Simulation summary

Crystal & System & Functional & Remark & Result \\
\hline
Co/Si-terminated CoSi$_{2}$(110) with adsorbed NH$_{2}$ & - & rev-vdW-DF2 & - & shortest bond from adsorbate N to surface Si 1.93 Å; N-H bond length within the adsorbate 1.03 Å \\
BuNH2 adsorbed on amorphous SiO2 with 4.1 F per nm² & molecular adsorbate, areal density 0.69 nm⁻² & r2SCAN+rVV10 & distant slab atoms move, so it may depend on the cell's size; one small patch, and a learned potential made the glass; the surface is metastable, as it has a lower form & shortest bond from adsorbate N to surface Si 1.91 Å; largest change in C-N bond length on adsorption 0.035 Å; largest change in C-C bond length on adsorption -0.010 Å \\
NH–ScSi(010) adsorption system (scandium/silicon surface termination, Miller indices in the c < a < b setting) & - & rev-vdW-DF2 & the program warned about an electronic state & shortest bond from adsorbate N to surface Si 1.86 Å; shortest bond from adsorbate N to surface Sc 2.16 Å; N-H bond length within the adsorbate 1.03 Å \\
(CH$_{3}$)$_{3}$CN(ads) on Si-terminated t-MoSi$_{2}$(112) with preadsorbed Si (16.9 nm⁻²) & surface cell area 1.24 nm² & rev-vdW-DF2 & the surface itself rearranges; the layer rearranges into a lower form than its reference & shortest bond from adsorbate N to surface Si 1.78 Å; longest C-C bond length within the adsorbate 1.54 Å; C-N bond length within the adsorbate 1.52 Å \\
HNMe2 adsorbed on bare Si0.5Ge0.5(100), with buckled dimers (p(2×2)) & molecular adsorbate, areal density 0.82 nm⁻² & r2SCAN+rVV10 & one random arrangement of the alloy & shortest bond from adsorbate N to surface Si 1.95 Å; largest change in C-N bond length on adsorption 0.034 Å; largest change in N-H bond length on adsorption 0.014 Å; largest change in C-H bond length on adsorption -0.013 Å \\
SiCl2OCH(CH2N(CH3)2)(CH3) adsorbed on Ni/Si-terminated NiSi(010) (axes b < a < c) & - & rev-vdW-DF2 & the surface itself rearranges & shortest bond from adsorbate N to surface Si 2.09 Å; shortest bond from adsorbate O to surface Si 1.99 Å; shortest bond from adsorbate Si to surface Si 2.34 Å; C-C bond length within the adsorbate 1.52 Å; longest C-N bond length within the adsorbate 1.50 Å; C-O bond length within the adsorbate 1.49 Å \\
atomic N adsorbed on bare β-Si3N4(0001) & coverage 0.67 per nm² & r2SCAN+rVV10 & the surface is metastable, as it has a lower form & shortest bond from adsorbate N to surface Si 1.91 Å; shortest bond from adsorbate N to surface N 1.27 Å \\
SiI$_{2}$N(CH$_{3}$)$_{2}$(ads) on Si-terminated WSi$_{2}$(112), tetragonal phase & - & rev-vdW-DF2 & - & shortest bond from adsorbate N to surface Si 1.95 Å; shortest bond from adsorbate Si to surface W 2.49 Å; shortest bond from adsorbate Si to surface Si 2.63 Å; shortest bond from adsorbate I to surface Si 3.02 Å; longest C-N bond length within the adsorbate 1.49 Å; N-Si bond length within the adsorbate 1.94 Å \\